Computed values

a-InGaZnO (In:Ga:Zn = 1:4:1), O atom (neighbours Ga at 1.89 Å (which has 4 O), Ga at 1.93 Å (4 O), Ga at 1.93 Å (4 O)), undefected host, quenched structure no. 1 by r²SCAN ΔSCF (remark: not checked against measurements; a learned potential made the glass) => E_B(O 1s) − ⟨E_B(O 1s, defect-free film)⟩ 0.98 eV
4H-SiC, O_i–O_i center, 4H polytype, charge 0, on the C site with 4 Si at 1.88 to 1.90 Å, atom: O with 1 C at 1.42 Å and 2 Si at 1.69 to 1.90 Å, part of the defect by HSE06 ΔSCF on r²SCAN geometries (remark: such values missed their lab check) => O 1s BE shift referenced to the oxygen-on-carbon defect with charge +2 -1.16 eV
amorphous InGaZnO4 quenched at 270 K/ps, O atom (neighbours Ga at 1.82 Å (which has 4 O), Zn at 1.95 Å (4 O), In at 2.09 Å (3 O); 2.6 Å from the defect) at an O vacancy (charge 0; the missing O was bonded to 1 In and 3 Zn; nearest metals In at 1.4 Å, Zn at 1.7 Å, Zn at 2.1 Å, Zn at 2.4 Å and Ga at 3.7 Å) by r²SCAN ΔSCF (remark: not checked against measurements; a learned potential made the glass) => E_B(O 1s) − ⟨E_B(O 1s, defect-free film)⟩ 0.34 eV
bare Rh(111), O atom (bonded to 3 Rh of the surface; one of 2 alike) of the adsorbed product of the step O2 → O* + O* (O2 dissociates at its O-O bond), coverage 1.01 per nm² by PBEsol ΔSCF on r²SCAN+rVV10 geometries (remark: not checked against measurements; the product may have lower forms) => O 1s binding energy shift relative to O bonded to 2 H in gas-phase H2O, with the work function of the adsorbate-free surface added -4.47 eV